Simulation summary

Compound, Case, Functional, Remark, (+6/+5) charge transition level above the a-In₂O₃ VBM [eV]
substitutional nitrogen (N_O) with additional hydrogen near the a-HfO₂/a-In₂O₃ heterointerface, 0.6 Å into the a-In₂O₃ from interface 1, HISS, one site in one model; one charge is only metastable; the glass itself may hold the carrier; the passivant doesn't stay bonded at the defect; includes a wider rearrangement of the stack; an unsure charge correction; its depth differs with its charge; the same calculation in HSE06 missed its lab check, 3.02